Simulation summary

We ran r2SCAN+rVV10 on a (001) slab of La8SnBi5 (No. 82) (outermost layer half a plane of Sn, subsurface 2 La) and found that its work function Φ is 3.10 eV.

We ran r2SCAN meta-GGA on the (103) surface of HfVGe (I4/mmm) (ending in half a plane of V over Ge) and found that its work function Φ is 4.21 eV.

We ran r2SCAN meta-GGA on a (11-21) slab of Y3Ni2In3 (No. 189) (outermost layer half a plane of In, subsurface Y) and found that its work function Φ is 3.55 eV.

When the (011) surface of La3Pd5Si (Imma) (ending in half a plane of Pd over LaPd2) is calculated with r2SCAN meta-GGA, the work function Φ is 3.49 eV.